a-La2Si2O7, reaction Si-O + HF → Si-F + H-O of one molecule with one Si-O bond, at one 1.61 Å bond picked for a low transition state, with the attacked Si bonded to 4 O, and the leaving O to 1 Si and 2 La at angles of 121° and 125° to the bond by r²SCAN+rVV10 (remark: a learned potential made the glass; other bonds change too; rough, as the saddle's unstable mode wasn't resolved; the attacked bond doesn't fully break) → ZPE(TS) − ZPE(free gas) − ZPE(empty glass) 0.03 eV